First-principles data

According to r2SCAN+rVV10, Ca6MnP5 (P63/mcm) has a magnetic moment per atom of 0.3 μ_B/atom. At the r²SCAN level, LiPdIn<sub>2</sub> (Fm-3m, no. 225) shows an unscreened plasma energy of the conduction electrons of 7.05 eV, a position of the lowest plasmon resonance of 12.00 eV, a solar energy absorption of an opaque layer of 32 %, a daylight transmission at 10 nm thickness of 20 % and an average interband ε₂ between 800 and 2500 nm of 19. At the r²SCAN level, K3Pu(PO4)2 (P21/m) shows a cell volume per atom of 14 Å³/atom. At the r²SCAN level, Nb<sub>2</sub>CoAu (P4/mmm, no. 123) shows an absolute value of the spin moment μ<sub>S</sub> at the Co site (SOC included) of 1.53 μ_B. At the r²SCAN level, RbHTeOF<sub>4</sub> (C2/c, no. 15) shows an elastic modulus c<sub>44</sub> of 8.6 GPa, an elastic modulus c<sub>55</sub> of 4.0 GPa, an elastic modulus c<sub>66</sub> of 8.0 GPa, an elastic modulus c<sub>15</sub> of 1.4 GPa, an elastic modulus c<sub>25</sub> of -0.2 GPa and an elastic modulus c<sub>35</sub> of -0.7 GPa. At the r²SCAN level, MnCo3 (P4/mmm) shows an ε<sub>2</sub> at 0.5 eV excluding the intraband (Drude) term of 34, an ε<sub>2</sub> at 0.75 eV excluding the intraband (Drude) term of 26, an ε<sub>2</sub> at 1 eV excluding the intraband (Drude) term of 30, an ε<sub>2</sub> at 1.25 eV excluding the intraband (Drude) term of 30, an ε<sub>2</sub> at 1.5 eV excluding the intraband (Drude) term of 27 and an ε<sub>2</sub> at 2 eV excluding the intraband (Drude) term of 22. At the r²SCAN level, MgHf3Ru2 (P4/mmm) shows a shear modulus G of 78.9 GPa, an E-modulus of 198 GPa, a Poisson's ratio (μ) of 0.26, a D<sub>calc</sub> of 11.6 g/cc, a bulk modulus of 129 GPa and a universal anisotropy of 0.51. At the r²SCAN level, HfCrAs<sub>2</sub> (P-3m1, no. 164) shows a maximum sphere-projected spin moment of 3.03 μ_B. At the r²SCAN level, Li<sub>2</sub>Zn(CO<sub>3</sub>)<sub>2</sub> (R-3, no. 148) shows a C–O nearest-neighbor distance of 1.29 Å, a Li–O nearest-neighbor distance of 1.96 Å and a Zn–O nearest-neighbor distance of 2.09 Å. At the r2SCAN+U shifted to the HSE06 gap level, RbFeP3O9 (P1) shows a long-wavelength limit of the optical refractive index n<sub>∞</sub> of 1.54, a high-frequency dielectric constant of 2.36, a refractive index at 589 nm of 1.55, an optical anisotropy Δn in the long-wavelength limit of 0.017, a birefringence at a wavelength of 589 nm of 0.018 and a V-number of 66. According to r2SCAN+rVV10, Ti<sub>3</sub>IrSe<sub>8</sub> (R-3m, no. 166) has a dip position in the reflection spectrum of 480 nm and a reflectivity at the bottom of the spectral dip of 29 %. At the r²SCAN level, PbHfS<sub>3</sub> (Pnma, no. 62) shows a principal component of the electric field gradient at the lead site of 20.0 ×10²¹ V/m², an electric field gradient asymmetry η at the lead nucleus of 0.85, a principal component of the electric field gradient at the hafnium site of -5.86 ×10²¹ V/m², an electric field gradient asymmetry η at the hafnium nucleus of 0.73, a Hf NQCC (absolute value) of 478 MHz and a frequency of the uppermost Hf NQR line of 96.6 MHz. According to r²SCAN, La<sub>3</sub>N<sub>2</sub>Cl (P6<sub>3</sub>/mmc, no. 194) has an intraband plasma frequency of 3.06 eV, a Fermi-surface rms average of v<sub>F</sub> of 4.44 ×10⁵ m/s, a resistivity–mean free path product (ρλ) of 24.5 ×10⁻¹⁶ Ω m², an ω<sub>p</sub>,min of 0.66 eV, a maximum Drude plasma frequency of 3.72 eV and a figure of merit ρλ along the optimal transport axis of 16.7 ×10⁻¹⁶ Ω m². At the r²SCAN level, LaYAu2 (Amm2) shows an ε<sub>2</sub> at 0.5 eV excluding the intraband (Drude) term of 88, an ε<sub>2</sub> at 0.75 eV excluding the intraband (Drude) term of 56, an ε<sub>2</sub> at 1 eV excluding the intraband (Drude) term of 35, an ε<sub>2</sub> at 1.25 eV excluding the intraband (Drude) term of 26, an ε<sub>2</sub> at 1.5 eV excluding the intraband (Drude) term of 22 and an ε<sub>2</sub> at 2 eV excluding the intraband (Drude) term of 12. At the r2SCAN+U+rVV10 shifted to the HSE06 gap level, Sr2FeO3Br (P4/nmm) shows a direct absorption edge (α = 1 μm⁻¹) of 4.03 eV, a calculated energy difference ΔE (absorption onset minus band gap) of 0.13 eV, a direct absorption edge (α = 10 μm⁻¹) of 4.20 eV, a linear absorption coefficient (direct transitions, 589 nm) of 0.00 per μm and a η<sub>max</sub> of an ideal 0.5 μm thick solar cell (direct transitions only) of 0.0 %. At the r²SCAN level, HfPdGa (P6<sub>3</sub>/mmc, no. 194) shows a mean Bader charge on hafnium atoms of 1.45 e, a mean Bader charge on palladium atoms of -1.21 e and a mean Bader charge on gallium atoms of -0.24 e. At the r²SCAN level, U<sub>2</sub>IrC<sub>2</sub> (I4/mmm, no. 139) shows an incompressibility of 180 GPa. According to r²SCAN, Ta<sub>2</sub>Pd<sub>9</sub>Te (P4/mmm, no. 123) has a dip position in the reflection spectrum of 440 nm and a reflectivity at the bottom of the spectral dip of 54 %. At the r²SCAN level, Pd<sub>5</sub>AuBi (P4/mmm, no. 123) shows a reflectivity at 450 nm of 57 %, a reflectivity at 550 nm of 58 %, a reflectivity at 633 nm of 63 % and a reflectivity at 650 nm of 64 %. At the r2SCAN shifted to the HSE06 gap level, CaMgTi2O6 (R3) shows a direct absorption edge (α = 1 μm⁻¹) of 5.28 eV, a calculated energy difference ΔE (absorption onset minus band gap) of 0.02 eV, a direct absorption edge (α = 10 μm⁻¹) of 5.36 eV, a linear absorption coefficient (direct transitions, 589 nm) of 0.00 per μm and a η<sub>max</sub> of an ideal 0.5 μm thick solar cell (direct transitions only) of 0.0 %. At the r2SCAN+U level, Na<sub>3</sub>CeBr<sub>6</sub> (C2, no. 5) shows a spin splitting between the valence band edges of 1.45 eV and a conduction band edge splitting ΔE<sub>c</sub> between spin channels of 0.85 eV. At the r2SCAN+rVV10 level, BaRhBiSb (P4/nmm, no. 129) shows a magnetic moment per atom of 0.1 μ_B/atom. At the r²SCAN level, CaYGa<sub>3</sub> (Cmcm, no. 63) shows an Y 4d PDOS per atom integrated over occupied states of 1.9, a centroid of the occupied Y 4d PDOS (E<sub>F</sub> = 0) of -1.93 eV, a Ga 4s PDOS per atom integrated over occupied states of 1.1, a centroid of the occupied Ga 4s PDOS (E<sub>F</sub> = 0) of -6.64 eV, a Ga 4p PDOS per atom integrated over occupied states of 2.6 and a centroid of the occupied Ga 4p PDOS (E<sub>F</sub> = 0) of -2.34 eV. According to r²SCAN, FrY<sub>2</sub>CuS<sub>4</sub> (Cmcm, no. 63) has a calculated E<sub>g</sub>^dir of 1.24 eV, a calculated electronic band gap E<sub>g</sub> with SOC included of 1.22 eV and a calculated direct band gap with SOC of 1.23 eV. At the r²SCAN level, Hf<sub>2</sub>Zr<sub>3</sub>N<sub>4</sub> (P-3m1, no. 164) shows a Hf 5d PDOS per atom integrated over occupied states of 2.3, a centroid of the occupied Hf 5d PDOS (E<sub>F</sub> = 0) of -4.78 eV, a Zr 4d PDOS per atom integrated over occupied states of 2.7, a centroid of the occupied Zr 4d PDOS (E<sub>F</sub> = 0) of -2.64 eV, a N 2p PDOS per atom integrated over occupied states of 4.1 and a centroid of the occupied N 2p PDOS (E<sub>F</sub> = 0) of -5.42 eV. At the r²SCAN level, VCrCo<sub>2</sub> (P4/mmm, no. 123) (remark: metallic, and in good metals electrons carry most of the heat) shows a bulk-to-shear modulus ratio of 1.89, a longitudinal speed of sound of 6.64 km s⁻¹, a shear-wave speed c<sub>s</sub> of 3.70 km s⁻¹, an average speed of sound of 4.12 km s⁻¹, a Θ<sub>D</sub> of 538 K and a minimum lattice thermal conductivity of 1.5 W m⁻¹ K⁻¹. According to r²SCAN, CaNiAl<sub>9</sub> (P6<sub>3</sub>/mmc, no. 194) has an unscreened plasma energy of the conduction electrons of 4.73 eV, a minimum unscreened ħω_p over polarizations of 4.57 eV, a position of the lowest plasmon resonance of 15.15 eV, a localized surface plasmon resonance quality factor −ε<sub>1</sub>/ε<sub>2</sub> at 633 nm of 0.35, a solar energy absorption of an opaque layer of 29 % and a daylight transmission at 10 nm thickness of 11 %. At the r2SCAN+U level, LaAgCu<sub>2</sub>F<sub>8</sub> (I-4, no. 82) shows a spin splitting between the valence band edges of 0.02 eV and a conduction band edge splitting ΔE<sub>c</sub> between spin channels of 1.74 eV. At the r²SCAN level, BaRhIrGe<sub>2</sub> (I-4m2, no. 119) shows a cell volume per atom of 21 Å³/atom. According to r²SCAN, Ti<sub>4</sub>TaC<sub>5</sub> (I4/m, no. 87) has a 400–700 nm absorption cross section per volume of a sphere in water in the small-particle limit of 9.4 μm²/μm³ and a 700–1350 nm absorption cross section per volume of a sphere in water in the small-particle limit of 7.9 μm²/μm³. According to r2SCAN+rVV10, Rb<sub>2</sub>MgHf<sub>2</sub>Se<sub>6</sub> (C2/m, no. 12) has a conduction-band density-of-states effective mass of 2.3 m0, a conduction-band effective DOS at room temperature of 9e+19 cm^-3, an energy separation to the next conduction band of 0.18 eV, a hole effective mass m<sub>h</sub>* of 0.66 m0, an effective hole mass for density of states calculations of 1.8 m0 and a N<sub>v</sub> at room temperature of 5.9e+19 cm^-3. According to r²SCAN, LaYIn (P6<sub>3</sub>/mmc, no. 194) has an electronic density of states at the Fermi level N(E<sub>F</sub>) of 0.94 per eV per atom.